Simulation summary

Calculations on Au4 La1 Sc1 Zn2 [R-3m] with DFT (r2SCAN) yield a mean atoms-in-molecules (AIM) basin volume for La of 21.6 Å^3, a mean atoms-in-molecules (AIM) basin volume for Sc of 10.3 Å^3, a mean atoms-in-molecules (AIM) basin volume for Au of 24.8 Å^3 and a mean atoms-in-molecules (AIM) basin volume for Zn of 14.2 Å^3. With DFT (r2SCAN), we obtain for La4 Ru2 Zn1 [R-3m] a mean atoms-in-molecules (AIM) basin volume for La of 26.5 Å^3, a mean atoms-in-molecules (AIM) basin volume for Ru of 31.8 Å^3 and a mean atoms-in-molecules (AIM) basin volume for Zn of 24.0 Å^3. With r2SCAN+U, we obtain for Fe1 Mg1 O8 Se2 [I-4m2] a mean atoms-in-molecules (AIM) basin volume for Mg of 5.0 Å^3, a mean atoms-in-molecules (AIM) basin volume for Fe of 9.4 Å^3, a mean atoms-in-molecules (AIM) basin volume for Se of 7.9 Å^3 and a mean atoms-in-molecules (AIM) basin volume for O of 13.7 Å^3. Calculations on Co3 Y3 Zn1 [Cmcm] with DFT (r2SCAN) yield a mean atoms-in-molecules (AIM) basin volume for Y of 17.0 Å^3, a mean atoms-in-molecules (AIM) basin volume for Co of 21.2 Å^3 and a mean atoms-in-molecules (AIM) basin volume for Zn of 19.4 Å^3. With DFT (r2SCAN), we obtain for Au6 Bi1 Sn2 [C2/c] a mean atoms-in-molecules (AIM) basin volume for Au of 22.2 Å^3, a mean atoms-in-molecules (AIM) basin volume for Sn of 19.9 Å^3 and a mean atoms-in-molecules (AIM) basin volume for Bi of 25.4 Å^3. With r2SCAN+rVV10, we obtain for Pa1 Se4 Sm1 [C2/m] a mean atoms-in-molecules (AIM) basin volume for Sm of 18.8 Å^3, a mean atoms-in-molecules (AIM) basin volume for Pa of 20.1 Å^3 and a mean atoms-in-molecules (AIM) basin volume for Se of 36.6 Å^3. With r2SCAN+rVV10, we obtain for Ba4 S10 Zr3 [I4/mmm] a mean atoms-in-molecules (AIM) basin volume for Ba of 27.7 Å^3, a mean atoms-in-molecules (AIM) basin volume for Zr of 11.9 Å^3 and a mean atoms-in-molecules (AIM) basin volume for S of 29.9 Å^3. Calculations on Ag1 Cs1 Te3 Zr1 [P2_1/m] with r2SCAN+rVV10 yield a mean atoms-in-molecules (AIM) basin volume for Cs of 38.7 Å^3, a mean atoms-in-molecules (AIM) basin volume for Ag of 21.5 Å^3, a mean atoms-in-molecules (AIM) basin volume for Zr of 15.2 Å^3 and a mean atoms-in-molecules (AIM) basin volume for Te of 42.5 Å^3. Calculations on Ca6 In1 Pd5 [Immm] with DFT (r2SCAN) yield a mean atoms-in-molecules (AIM) basin volume for Ca of 13.9 Å^3, a mean atoms-in-molecules (AIM) basin volume for Pd of 31.1 Å^3 and a mean atoms-in-molecules (AIM) basin volume for In of 32.2 Å^3. Calculations on ZrTi2GaC [P4/mmm] with DFT (r2SCAN) yield a mean atoms-in-molecules (AIM) basin volume for Zr of 14.8 Å^3, a mean atoms-in-molecules (AIM) basin volume for Ti of 11.7 Å^3, a mean atoms-in-molecules (AIM) basin volume for Ga of 26.0 Å^3 and a mean atoms-in-molecules (AIM) basin volume for C of 14.1 Å^3. With r2SCAN+U, we obtain for Co1 Nb2 O21 P6 [P2_1/c] a mean atoms-in-molecules (AIM) basin volume for Co of 9.0 Å^3, a mean atoms-in-molecules (AIM) basin volume for Nb of 8.8 Å^3, a mean atoms-in-molecules (AIM) basin volume for P of 2.8 Å^3 and a mean atoms-in-molecules (AIM) basin volume for O of 16.3 Å^3. Calculations on SrLa2MgIr [P4/mmm] with DFT (r2SCAN) yield a mean atoms-in-molecules (AIM) basin volume for Sr of 30.1 Å^3, a mean atoms-in-molecules (AIM) basin volume for La of 35.5 Å^3, a mean atoms-in-molecules (AIM) basin volume for Mg of 17.0 Å^3 and a mean atoms-in-molecules (AIM) basin volume for Ir of 51.6 Å^3. With DFT (r2SCAN), we obtain for Cu1 Ga5 Pd1 [C2/c] a mean atoms-in-molecules (AIM) basin volume for Pd of 19.4 Å^3, a mean atoms-in-molecules (AIM) basin volume for Cu of 15.2 Å^3 and a mean atoms-in-molecules (AIM) basin volume for Ga of 16.2 Å^3. Calculations on C15H16N4O2 [Cc] with r2SCAN+rVV10 yield a mean atoms-in-molecules (AIM) basin volume for C of 9.6 Å^3, a mean atoms-in-molecules (AIM) basin volume for H of 6.0 Å^3, a mean atoms-in-molecules (AIM) basin volume for O of 16.7 Å^3 and a mean atoms-in-molecules (AIM) basin volume for N of 14.5 Å^3. Calculations on Ca4Cu3In [Pmm2] with DFT (r2SCAN) yield a mean atoms-in-molecules (AIM) basin volume for Ca of 16.6 Å^3, a mean atoms-in-molecules (AIM) basin volume for Cu of 32.3 Å^3 and a mean atoms-in-molecules (AIM) basin volume for In of 40.8 Å^3. With DFT (r2SCAN), we obtain for Nb2 Ru3 Sn1 [Cmmm] a mean atoms-in-molecules (AIM) basin volume for Nb of 13.1 Å^3, a mean atoms-in-molecules (AIM) basin volume for Ru of 17.9 Å^3 and a mean atoms-in-molecules (AIM) basin volume for Sn of 16.0 Å^3. With DFT (r2SCAN), we obtain for Cl1 K6 O5 P1 [F-43m] a mean atoms-in-molecules (AIM) basin volume for K of 22.6 Å^3, a mean atoms-in-molecules (AIM) basin volume for P of 3.0 Å^3, a mean atoms-in-molecules (AIM) basin volume for O of 19.5 Å^3 and a mean atoms-in-molecules (AIM) basin volume for Cl of 47.8 Å^3. With DFT (r2SCAN), we obtain for Cu5 Zn1 [C2/m] a mean atoms-in-molecules (AIM) basin volume for Cu of 11.8 Å^3 and a mean atoms-in-molecules (AIM) basin volume for Zn of 11.8 Å^3. With DFT (r2SCAN), we obtain for WRh2Zn [P4/mmm] a mean atoms-in-molecules (AIM) basin volume for W of 13.5 Å^3, a mean atoms-in-molecules (AIM) basin volume for Rh of 15.7 Å^3 and a mean atoms-in-molecules (AIM) basin volume for Zn of 11.0 Å^3. Calculations on Ru1 Sr2 Zn6 [P-3m1] with DFT (r2SCAN) yield a mean atoms-in-molecules (AIM) basin volume for Sr of 18.5 Å^3, a mean atoms-in-molecules (AIM) basin volume for Ru of 24.3 Å^3 and a mean atoms-in-molecules (AIM) basin volume for Zn of 19.6 Å^3. Calculations on Bi2 P1 Pd8 [Immm] with DFT (r2SCAN) yield a mean atoms-in-molecules (AIM) basin volume for Pd of 16.8 Å^3, a mean atoms-in-molecules (AIM) basin volume for Bi of 19.5 Å^3 and a mean atoms-in-molecules (AIM) basin volume for P of 12.2 Å^3. Calculations on F8 Sc2 Sr1 [C2/m] with DFT (r2SCAN) yield a mean atoms-in-molecules (AIM) basin volume for Sr of 15.7 Å^3, a mean atoms-in-molecules (AIM) basin volume for Sc of 8.0 Å^3 and a mean atoms-in-molecules (AIM) basin volume for F of 11.9 Å^3. Calculations on Pt2 S2 Sc7 [Imm2] with DFT (r2SCAN) yield a mean atoms-in-molecules (AIM) basin volume for Sc of 13.1 Å^3, a mean atoms-in-molecules (AIM) basin volume for Pt of 36.3 Å^3 and a mean atoms-in-molecules (AIM) basin volume for S of 26.2 Å^3. Calculations on Ca3 Ga1 N3 [Cmcm] with DFT (r2SCAN) yield a mean atoms-in-molecules (AIM) basin volume for Ca of 13.2 Å^3, a mean atoms-in-molecules (AIM) basin volume for Ga of 16.2 Å^3 and a mean atoms-in-molecules (AIM) basin volume for N of 18.4 Å^3. With DFT (r2SCAN), we obtain for Al1 Pd12 Y3 [P4/mmm] a mean atoms-in-molecules (AIM) basin volume for Y of 13.2 Å^3, a mean atoms-in-molecules (AIM) basin volume for Pd of 18.1 Å^3 and a mean atoms-in-molecules (AIM) basin volume for Al of 7.6 Å^3. With DFT (r2SCAN), we obtain for Na4 Sc3 Se8 V1 [R-3m] a mean atoms-in-molecules (AIM) basin volume for Na of 9.4 Å^3, a mean atoms-in-molecules (AIM) basin volume for Sc of 10.7 Å^3, a mean atoms-in-molecules (AIM) basin volume for V of 11.2 Å^3 and a mean atoms-in-molecules (AIM) basin volume for Se of 34.9 Å^3. With r2SCAN+U+rVV10, we obtain for Cs2CuCl4 [Pnma] a mean atoms-in-molecules (AIM) basin volume for Cs of 37.7 Å^3, a mean atoms-in-molecules (AIM) basin volume for Cu of 12.8 Å^3 and a mean atoms-in-molecules (AIM) basin volume for Cl of 33.2 Å^3. Calculations on Ca2PtP [Amm2] with DFT (r2SCAN) yield a mean atoms-in-molecules (AIM) basin volume for Ca of 14.6 Å^3, a mean atoms-in-molecules (AIM) basin volume for Pt of 33.7 Å^3 and a mean atoms-in-molecules (AIM) basin volume for P of 28.8 Å^3. Calculations on Al1 Pb2 Zr5 [I4/mcm] with DFT (r2SCAN) yield a mean atoms-in-molecules (AIM) basin volume for Zr of 18.7 Å^3, a mean atoms-in-molecules (AIM) basin volume for Al of 22.6 Å^3 and a mean atoms-in-molecules (AIM) basin volume for Pb of 31.3 Å^3. With DFT (r2SCAN), we obtain for Be1 Cs1 F4 Rb1 [P2_1/m] a mean atoms-in-molecules (AIM) basin volume for Cs of 36.9 Å^3, a mean atoms-in-molecules (AIM) basin volume for Rb of 24.1 Å^3, a mean atoms-in-molecules (AIM) basin volume for Be of 1.3 Å^3 and a mean atoms-in-molecules (AIM) basin volume for F of 16.8 Å^3. Calculations on Sr4Al6O12(SO4) [I-43m] with DFT (r2SCAN) yield a mean atoms-in-molecules (AIM) basin volume for Sr of 18.6 Å^3, a mean atoms-in-molecules (AIM) basin volume for Al of 3.5 Å^3, a mean atoms-in-molecules (AIM) basin volume for S of 3.4 Å^3 and a mean atoms-in-molecules (AIM) basin volume for O of 19.2 Å^3. With r2SCAN+rVV10, we obtain for Ag2 As1 Sn1 Te4 [P2/m] a mean atoms-in-molecules (AIM) basin volume for Ag of 20.3 Å^3, a mean atoms-in-molecules (AIM) basin volume for Sn of 22.4 Å^3, a mean atoms-in-molecules (AIM) basin volume for As of 21.4 Å^3 and a mean atoms-in-molecules (AIM) basin volume for Te of 31.3 Å^3.